| formula | functional | nearest Ta–Mo separation [Å] |
|---|---|---|
| Ta in place of one Mo atom 1.7 Å below the Si-terminated hexagonal MoSi2(10-11) surface | rev-vdW-DF2 | 3.21 |